First-principles data

formula; case; theory; remark; result
gas-phase ion-pair formation e⁻ + GeH3(NEt2) → GeH2(NEt2)⁺ + H⁻ + e⁻; -; PBE0-D3(BJ)//ωB97X-D3(BJ); not checked against measurements; thermodynamic energy threshold E_thr at 0 K 8.93 eV
isolated system of one neutral phosphorus atom and one neutral molybdenum atom; lowest electronic state found, head-on collision, vs. center-of-mass energy; scalar-relativistic r2SCAN; not checked against measurements; "internuclear separation at closest approach for E = 1000 eV 0.529 Å; internuclear separation at closest approach for E = 3000 eV 0.3581 Å"